Formula & Space group & Case & Method & Remark & Result \\
\hline
Ru3 Sn7 & Im3̄m & - & DFT-r2SCAN & - & rms displacement along one axis at 0 K (Ru) 0.034 Å; rms displacement along one axis at 0 K (Sn) 0.037 Å \\
Zn2SeS & P-4m2 & - & DFT-r2SCAN & - & largest longitudinal e 0.07 C/m²; largest longitudinal d 0.7 pC/N; largest shear d 1.3 pC/N; size of hydrostatic d 0.0 pC/N; largest longitudinal g 9.4 mV m/N; largest thickness coupling k2 0.0 % \\
MgB4 & Pnma & - & DFT-r2SCAN & - & band gap's slope at 300 K (by thermal expansion) -0.03 meV/K; band gap's zero point shift (by thermal expansion) -15 meV; band gap's shift at 300 K (by thermal expansion) -21 meV \\
La(HCO2)3 & R3m & - & DFT-r2SCAN & - & strongest infrared line 1592 cm-1; strongest infrared line's intensity 4310 km/mol; total infrared intensity 7597 km/mol; highest polar longitudinal frequency 3022 cm-1 \\
As1 Pd1 Sm1 & P6₃mc & - & r2SCAN + SOC & The undoped crystal's own electrons and holes change the coefficient by 10 μV/K or more up to 10²⁰ per cm³ at 300 K, up to 10²⁰ at 600 K and up to 10²¹ at 900 K, and the second set's often at heavier doping and lower temperature too. Those values, of which some even have their sign reversed, hang on the overlap, and on giving electrons and holes the same relaxation time. r2SCAN can close a real gap. In the DFT code and without spin-orbit coupling, HSE06 gives these bands no gap & undoped conductivity over relaxation time (300 K) 49 ×10¹⁸ per Ω m s; undoped conductivity over relaxation time (600 K) 56 ×10¹⁸ per Ω m s; undoped conductivity over relaxation time (900 K) 66 ×10¹⁸ per Ω m s \\
Li1 Na3 O5 W1 & P1̄ & - & DFT-r2SCAN & - & nearest neighbours (W–O) 1.82 Å; nearest neighbours (Li–O) 1.99 Å; nearest neighbours (Na–O) 2.24 Å \\
Co1 F4 K2 & C2/m & - & DFT-HSE06 & - & electronic permittivity 2.07; refractive index 1.44; birefringence 0.010; reflectance below the gap 0.033; electronic polarisability 6.78 Å³ per formula unit \\
wurtzite ZnTe & P63mc & electrons & PBEsol on HSE06 bands + SOC & - & conductivity mass at 300 K (a) 0.14 m_e; conductivity mass at 300 K (c) 0.11 m_e \\